the activated complex through which TaH(CH₃)₂Cl₂ and SiH₄ exchange ligands in the gas phase to form TaH₂(CH₃)Cl₂ and SiH₃CH₃ (on the singlet potential energy surface) was studied in ωB97X-D3(BJ), where its r_Ta–C (breaking bond) equals 2.34 Å, its breaking-bond Ta-C MBO equals 0.61, its r_Si–H (breaking bond) equals 1.64 Å, its breaking-bond Si-H MBO equals 0.45, its length of the developing tantalum–hydrogen bond equals 1.85 Å and its Mayer bond order of the forming Ta-H bond equals 0.45.